First-principles data

compound & space group & method & energy above hull (E$_{hull}$) [meV per atom] & crystal density [g/cm^3] \\
\hline
CH$_{3}$CeO$_{7}$S & P4$_{3}$, no. 78 & r²SCAN+U & 42 & 3.46 \\